First-principles data

| Compound | Symmetry | Theory | Result |
|---|---|---|---|
| Ti5O2 | C2/c | MACE-MPA-0 (machine-learned potential) | G_H 62.79 GPa; Hill Young's modulus E_H 163.7 GPa; VRH Poisson's ratio 0.303; polycrystalline longitudinal sound velocity 6.699 km/s; shear sound speed (polycrystalline) 3.560 km/s; θ_D from elastic constants 503.8 K |
| Cu4Ag2Ni | I4mm, tetragonal | MACE-MPA-0 (machine-learned potential) | G_H 28.31 GPa; Hill Young's modulus E_H 78.43 GPa; stiffness matrix element C11 139.7 GPa; stiffness matrix element C12 88.47 GPa; stiffness matrix element C13 112.7 GPa; stiffness matrix element C33 120.3 GPa |
| ZrMgSb2 | P-3m1, trigonal | PET-OMat-S (machine-learned potential) | G_H 24.90 GPa; Hill Young's modulus E_H 65.66 GPa; stiffness matrix element C11 76.26 GPa; stiffness matrix element C12 45.07 GPa; stiffness matrix element C13 53.07 GPa; stiffness matrix element C33 95.06 GPa |
| Cd6SSe5 | P31m, trigonal | DFT (r2SCAN) | G_H 15.18 GPa; Hill Young's modulus E_H 41.58 GPa; stiffness matrix element C11 74.58 GPa; stiffness matrix element C12 45.54 GPa; stiffness matrix element C13 38.74 GPa; stiffness matrix element C33 84.01 GPa |
| Al3B3As4Sb2 | P3m1, trigonal | DFT (PBEsol) | G_H 41.43 GPa; Hill Young's modulus E_H 106.1 GPa; stiffness matrix element C11 128.4 GPa; stiffness matrix element C12 42.59 GPa; stiffness matrix element C13 51.97 GPa |
| Co2FeAlMn4C8 | C2, monoclinic | MACE-MPA-0 (machine-learned potential) | G_H 18.88 GPa; Hill Young's modulus E_H 54.45 GPa; highest Γ-point phonon frequency of the simulation cell 482.2 cm-1; formation energy referenced to the I-4 phases of Mn2FeCoC4 and Mn2AlCoC4 3.878 meV/atom; VRH Poisson's ratio 0.442; polycrystalline longitudinal sound velocity 5.715 km/s |
| GaZrHf3Si | C2, monoclinic | PET-MAD-S 1.6 (machine-learned potential) | G_H 73.39 GPa; Hill Young's modulus E_H 179.7 GPa; highest Γ-point phonon frequency of the simulation cell 304.9 cm-1; formation energy referenced to the I422 phases of Zr4GaSi and Hf4GaSi 1.759 meV/atom; VRH Poisson's ratio 0.224; polycrystalline longitudinal sound velocity 4.456 km/s |
| ZrPtNi3Pd | R3m | SevenNet-l3i5 (machine-learned potential) | G_H 53.06 GPa; Hill Young's modulus E_H 144.1 GPa; highest Γ-point phonon frequency of the simulation cell 338.4 cm-1; VRH Poisson's ratio 0.357; polycrystalline longitudinal sound velocity 4.623 km/s; shear sound speed (polycrystalline) 2.178 km/s |
| Au2RbCsO2 | Immm, orthorhombic | DFT (PBEsol) | G_H 10.86 GPa; Hill Young's modulus E_H 28.77 GPa; highest Γ-point phonon frequency of the simulation cell 545.6 cm-1; formation energy referenced to the I4/mmm phases of RbAuO and CsAuO 5.008 meV/atom; VRH Poisson's ratio 0.324; polycrystalline longitudinal sound velocity 2.415 km/s |
| CaSr3Ge2S8 | C2, monoclinic | PET-OMat-S (machine-learned potential) | G_H 19.51 GPa; Hill Young's modulus E_H 50.49 GPa; highest Γ-point phonon frequency of the simulation cell 381.1 cm-1; formation energy referenced to the Fddd phases of Ca2GeS4 and Sr2GeS4 2.790 meV/atom; VRH Poisson's ratio 0.294; polycrystalline longitudinal sound velocity 4.703 km/s |
| Cu4Ni5 | I4/mmm, tetragonal | MACE-MPA-0 (machine-learned potential) | G_H 68.86 GPa; Hill Young's modulus E_H 180.9 GPa; stiffness matrix element C11 281.1 GPa; stiffness matrix element C12 68.47 GPa; stiffness matrix element C13 138.7 GPa; stiffness matrix element C33 202.6 GPa |
| Si2S | P21/m, monoclinic | BEEF-vdW | G_H 21.14 GPa; Hill Young's modulus E_H 51.35 GPa; VRH Poisson's ratio 0.214 |